Simulation summary

orthorhombic Al$_{3}$InSb$_{2}$Bi$_{2}$ [Fmm2] was studied in PBE+D3(BJ), where its Al–neighbour distance averaged over the 12 closest atoms equals 3.415 Å.